Computed values

Within r²SCAN + spin-orbit coupling, V2ZnAl (P4/mmm) is found to have an orbital moments (spins along c, V) of -0.019 μB and an orbital moments (spins along a, V) of -0.017 μB.
Within r²SCAN shifted to the HSE06 gap, Na2Re3S6 (C2/c) is found to have a computed onset above band gap of 0.19 eV, an onset of direct absorption at 10 per μm of 2.85 eV, a direct absorption at 589 nm of 0.00 per μm and an efficiency of an ideal solar cell 0.5 μm thick by direct absorption of 11.8 %.